Simulation summary

- gas-phase dissociative electron attachment e⁻ + InMe2Ph → InMe2⁻ + Ph: B2GP-PLYP-D3(BJ)//ωB97X-D3(BJ) (remark: not checked against measurements) thermochemical threshold energy at 0 K 2.02 eV